First-principles data

tetragonal BaMgNF (P4/nmm, #129) was studied in PBEsol, where its bulk modulus B equals 66 GPa.
Within PET-MAD-S 1.6 (machine-learned potential), rhombohedral AgPt₂Zn₂Ga₂ (R-3m, #166) is found to have a bulk modulus B of 108 GPa.